Q: What does LAK give for ZrTi₇C₂N₂ in Imm2, orthorhombic (remark: doubtful: it includes the strain energy of another functional's geometry)?
A: The energy of mixing from Zr4CN and Ti4CN in the Cmmm structure is 24.61 meV/atom.